DFT results

PW91 predicts that CaF2-type NiSi2 (+2% biaxial strain parallel to (001), zero out-of-plane strain) has an electronic DOS in a window of about ±0.2 eV centered on the Fermi energy of 0.307 states/eV per atom and an average Fermi velocity of 6.921 10⁵ m/s. DFT (PBE) gives A15 V3Sb (Pm-3n) a ΔH_f of -0.22 eV per atom.